Computed values

crystal, symmetry, theory, formation energy per atom [eV per atom]
Cs2PdF4, C2/m, r²SCAN+rVV10, -2.40
Cs3YH6, "P21/c, #14", GGA-PBE, -0.26